{"formula": "In2GaP2Sb", "sg": "No. 44", "xc": "HSE", "energy of formation [eV/atom]": -0.31}
{"formula": "RhCoAl2", "sg": "No. 225", "case": "neutral rhodium on the aluminum site, 32-atom cell, from the pure elements", "xc": "r²SCAN", "defect formation energy [eV]": 2.77}
{"formula": "NbTi2Si2C5", "sg": "No. 156", "case": "nitrogen substituting for carbon (next to 3 Si and 1 Ti), 1 in 15", "xc": "GGA-PBEsol", "substitution energy [eV]": -1.50}
{"formula": "ordered GeS0.25Se0.75", "sg": "No. 11", "case": "ultrathin sheet, 1 layer", "xc": "rVV10", "remark": "doubtful", "mean electron mass [m_e]": 0.20}
{"formula": "Mg2CuAl", "sg": "No. 99", "xc": "r²SCAN", "energy of formation [eV/atom]": -0.06}
{"formula": "Cd3HgZnS5", "sg": "R3m", "case": "(11-20) surface, 8.1 Å film", "xc": "GGA-PBEsol", "electron affinity [eV]": 4.43}
{"formula": "In3Se", "sg": "R-3m", "case": "(11-20) surface, 9.8 Å film", "xc": "GGA-PBEsol", "work function [eV]": 4.00}
{"formula": "Zn4S2SeTe", "sg": "No. 156", "case": "neutral selenium self-interstitial, 32-atom cell", "xc": "HSE", "theoretical widest gap near the Fermi level [eV]": 1.623, "theoretical gap between filled and empty levels [eV]": 1.623}
{"formula": "IrRh5Al8", "sg": "P2/m", "xc": "GGA-PBEsol", "density of states within about 0.4 eV of the Fermi level [states/eV per atom]": 0.426, "energy of mixing from Ir3Al4 and Rh3Al4 in the R-3m structure [meV/atom]": 8.023}
{"formula": "Ti2WRh (110)", "sg": "No. 123", "case": "4.4 Å film", "xc": "r²SCAN", "mean distance to the nearest neighbour [Å]": 2.551, "distance between the film's outermost nuclei [Å]": 2.438, "shortest distance between two atoms [Å]": 2.549}
{"formula": "Si2GeSn", "sg": "Ama2", "xc": "r²SCAN", "shear modulus (Hill average) [GPa]": 42.57, "Young's modulus (Hill average) [GPa]": 105.8, "Poisson's ratio (Hill average)": 0.242, "Vickers hardness (empirical estimate) [GPa]": 6.429, "longitudinal speed of sound in a polycrystal [km/s]": 5.426, "transverse speed of sound in a polycrystal [km/s]": 3.164}
{"formula": "LaRhGeO", "sg": "P4/nmm", "case": "(100) surface, 6.2 Å film", "xc": "HSE", "work function [eV]": 3.44}
{"formula": "TiRhZn", "sg": "No. 63", "xc": "GGA-PBEsol", "density of states within about 0.4 eV of the Fermi level [states/eV per atom]": 0.608}
{"formula": "Mn2SnS6", "sg": "No. 12", "xc": "r²SCAN+rVV10", "energy of formation [eV/atom]": -0.77}
{"formula": "orthorhombic ruthenium diboride (100)", "case": "8.6 Å film", "xc": "r²SCAN", "surface energy [J/m2]": 2.67}
{"formula": "Hf5Ru6Sn (001)", "sg": "No. 71", "case": "20.4 Å film", "xc": "r²SCAN", "surface energy [J/m2]": 2.74}
{"formula": "MoVS3Se", "sg": "No. 8", "case": "ultrathin sheet, 1 layer", "xc": "r²SCAN+D3(BJ)+SOC", "remark": "doubtful", "work function [eV]": 6.04}
{"formula": "Ta5Cr", "sg": "No. 65", "xc": "r²SCAN", "volume [Å³/atom]": 17.0}
{"formula": "ordered W0.5Mo0.5O3", "sg": "No. 6", "case": "ultrathin sheet, 2 layers", "xc": "r²SCAN+rVV10", "mean distance to the nearest neighbour [Å]": 1.776, "height between the outermost atoms [Å]": 13.28, "mean spacing of the layers [Å]": 6.971}
{"formula": "Ag2HgGeSeTe3", "sg": "Cm", "case": "(010) surface, 4.4 Å film", "xc": "GGA-PBEsol", "surface energy [J/m2]": 0.38}
{"formula": "Mg2RhBiO6", "sg": "No. 146", "case": "neutral missing bismuth atom, 40-atom cell, from the pure elements", "xc": "MACE-MPA-0 (machine-learned potential)", "defect formation energy [eV]": 4.03}
{"formula": "cation-ordered rock-salt lithium orthoniobate", "xc": "LDA", "remark": "doubtful: it includes the strain energy of another functional's geometry", "energy of formation [eV/atom]": -2.81}
{"formula": "BaPdSn", "sg": "P213", "xc": "r²SCAN+SOC", "density of states within about 0.4 eV of the Fermi level [states/eV per atom]": 0.349}
{"formula": "RbK2LaBr6", "sg": "R3", "case": "neutral La vacancy, 40-atom cell, from the pure elements", "xc": "MS1", "remark": "doubtful: it includes the strain energy of another functional's geometry", "defect formation energy [eV]": 11.15}